First-principles data

Within PBEsol on HSE06 geometries, a vacancy of Si in zinc-blende SiGe [F-43m] (an ordered alloy, charge +1, spin 1/2, about C3v symmetry, nucleus: Si with 4 Ge at 2.40 to 2.43 Å, 5.95 Å from the atom with the most spin, mean of 3 alike) (remark: sensitive to the k-mesh; the isotropic part lacks core polarization) is found to have a ²⁹Si Fermi contact term of -8.41 MHz and an anisotropic part b of the silicon-29 hyperfine interaction (where A∥ = a + 2b) of -3.17 MHz.

An O atom (neighbours Ga at 1.86 Å (which has 4 O), Zn at 2.12 Å (4 O), In at 2.16 Å (5 O), Zn at 2.18 Å (4 O); 2.54 Å from the defect) at an O vacancy (charge +2; the missing O was bonded to 1 In, 1 Ga and 2 Zn; nearest metals In at 2.3 Å, Zn at 2.4 Å, Zn at 2.5 Å, Ga at 3.1 Å and Zn at 3.2 Å) in amorphous multicomponent oxide with In, Ga and Zn cations in a mole ratio of 4:1:1 (1 eV broadening, energy scale calibrated to ZnO's measured peak) was studied in r²SCAN with a full core hole (remark: not checked against measurements; a learned potential made the glass; includes a lasting rearrangement of the glass), where its O K-edge absorption cross section at the 1st of 2 peaks equals 1.02 Mb and its O K-edge absorption cross section at the 2nd of 2 peaks equals 1.13 Mb.

Within PBEsol, substitutional Be on the Ni site in B31 NiSi (remark: not checked against measurements) is found to have an algebraically smallest eigenvalue of P_ij, the elastic dipole tensor (positive if the crystal expands) of -1.7 eV, an intermediate eigenvalue of the elastic dipole tensor (positive for lattice expansion) of 0.3 eV and a P_1 (elastic dipole principal values ordered P_1 ≥ P_2 ≥ P_3, positive for dilatation of the crystal) of 2.0 eV.

Within scalar-relativistic LDA, a pair of neutral Al and Hf atoms in vacuum (lowest electronic state found, head-on collision, by centre-of-mass energy) (remark: not checked against measurements; lacks spin-orbit coupling, which matters here) is found to have an internuclear separation at closest approach for E = 1 eV of 1.907 Å, an internuclear separation at closest approach for E = 3 eV of 1.779 Å, an internuclear separation at closest approach for E = 10 eV of 1.551 Å, an internuclear separation at closest approach for E = 30 eV of 1.302 Å and an internuclear separation at closest approach for E = 100 eV of 1.025 Å.